Computed values

C16H15ClN2O2S [#2] by r2SCAN+rVV10 shifted to the HSE06 gap → long-wavelength refractive index 1.84, clamped-ion dielectric permittivity ε(∞) 3.38, 589 nm refractive index 1.90, long-wavelength birefringence 0.269, optical anisotropy Δn (589 nm) 0.314, Abbe no. 18
UPtSrO6 [#163] by r2SCAN shifted to the HSE06 gap → long-wavelength refractive index 2.11, clamped-ion dielectric permittivity ε(∞) 4.46, 589 nm refractive index 2.18, long-wavelength birefringence 0.214, optical anisotropy Δn (589 nm) 0.247, Abbe no. 21